First-principles data

With r2SCAN meta-GGA, we obtain for Mg2TiRh2 (Cmmm) a real part of the dielectric function at 633 nm of -0.91 and an absorptive part ε2 of the complex permittivity for 633 nm light of 19.
With r2SCAN meta-GGA, we obtain for Ti5TaN6 (C2/m) a mean Bader charge on titanium atoms of 1.80 e, a mean Bader charge on tantalum atoms of 2.15 e and a mean Bader charge on nitrogen atoms of -1.86 e.
Calculations on LiNpF5 (C2/c) with r2SCAN meta-GGA yield a magnetic moment per atom of 0.0 μ_B/atom.
With HSE06 hybrid DFT, we obtain for KCuTiSe3 (P2_1/m) a theoretical bandgap of 0.7 eV.
Calculations on Cs3In2F9 (P-3m1) with r2SCAN meta-GGA yield a CBM effective mass of 0.63 m_0.
With r2SCAN shifted to the HSE06 gap, we obtain for SrGeV2O8 (P-3) a long-wavelength index of refraction of 1.96, an ε_inf of 3.86, a RI at 589 nm of 2.01, an optical birefringence (λ → ∞) of 0.054, a Δn at 589 nm of 0.056 and an Abbe number of 27.
With r2SCAN+U, we obtain for MgCoSn2V3(PO4)6 (P1) a mean Bader charge on magnesium atoms of 1.77 e, a mean Bader charge on cobalt atoms of 1.53 e, a mean Bader charge on tin atoms of 1.54 e, a mean Bader charge on vanadium atoms of 2.16 e, a mean Bader charge on phosphorus atoms of 3.89 e and a mean Bader charge on oxygen atoms of -1.51 e.
Calculations on Sr2ScPaS6 (P2_1/c) with r2SCAN+rVV10 yield a V/N of 25 Å³/atom.